Calculated properties

r2SCAN+U run on BaNiCr2O8 in R-3 finished: B/G ratio = 1.58, longitudinal sound velocity = 4.78 km/s, transverse speed of sound = 2.80 km/s, Debye velocity = 3.11 km/s, Debye temperature θD = 391 K, minimum lattice thermal conductivity = 1.0 W/mK
r2SCAN run on AlW4Se8 in F-43m finished: B/G ratio = 1.72, longitudinal sound velocity = 4.33 km/s, transverse speed of sound = 2.48 km/s, Debye velocity = 2.75 km/s, Debye temperature θD = 299 K, minimum lattice thermal conductivity = 0.69 W/mK
r2SCAN run on BaIr4S8 in C2/m finished: B/G ratio = 1.87, longitudinal sound velocity = 5.02 km/s, transverse speed of sound = 2.80 km/s, Debye velocity = 3.12 km/s, Debye temperature θD = 351 K, minimum lattice thermal conductivity = 0.85 W/mK
r2SCAN run on La2Co2GaC in Immm (remark: metallic, and in good metals electrons carry most of the heat) finished: B/G ratio = 2.94, longitudinal sound velocity = 4.31 km/s, transverse speed of sound = 2.08 km/s, Debye velocity = 2.34 km/s, Debye temperature θD = 262 K, minimum lattice thermal conductivity = 0.66 W/mK
r2SCAN run on Sr3Co3N5 in P-1 finished: B/G ratio = 2.24, longitudinal sound velocity = 5.63 km/s, transverse speed of sound = 2.98 km/s, Debye velocity = 3.33 km/s, Debye temperature θD = 408 K, minimum lattice thermal conductivity = 1.1 W/mK
r2SCAN+rVV10 run on SiS2 in P21/c finished: B/G ratio = 1.73, longitudinal sound velocity = 3.62 km/s, transverse speed of sound = 2.07 km/s, Debye velocity = 2.30 km/s, Debye temperature θD = 239 K, minimum lattice thermal conductivity = 0.53 W/mK
r2SCAN+U run on BiCrSnO6 in P42nm finished: B/G ratio = 2.08, longitudinal sound velocity = 6.53 km/s, transverse speed of sound = 3.54 km/s, Debye velocity = 3.95 km/s, Debye temperature θD = 514 K, minimum lattice thermal conductivity = 1.5 W/mK
r2SCAN run on Ca3InN3 in P63/m finished: B/G ratio = 1.54, longitudinal sound velocity = 6.26 km/s, transverse speed of sound = 3.69 km/s, Debye velocity = 4.09 km/s, Debye temperature θD = 472 K, minimum lattice thermal conductivity = 1.1 W/mK